Calculations on an Al(Si)-Kᵢ pair in α-quartz silica (charge +1, spin 1/2, about C1 symmetry, nucleus: K with 8 O at 2.42 to 3.09 Å, part of the defect, 3.24 Å from the atom with the most spin) with r²SCAN on HSE06 geometries (remark: HSE06, which gave the structure, may spread the hole too far; the isotropic part lacks core polarization) yield an isotropic ³⁹K hyperfine coupling a of -0.32 MHz and an axial ³⁹K hyperfine coupling b (A∥ = a + 2b) of 0.04 MHz.
Calculations on a K(Ga) center in wurtzite gallium nitride (charge 0, spin 1, about Cs symmetry, nucleus: K with 5 N at 2.35 to 3.05 Å, part of the defect, 2.35 Å from the atom with the most spin) with r²SCAN on HSE06 geometries (remark: the isotropic part lacks core polarization) yield an isotropic ³⁹K hyperfine coupling a of 8.85 MHz and an axial ³⁹K hyperfine coupling b (A∥ = a + 2b) of 2.56 MHz.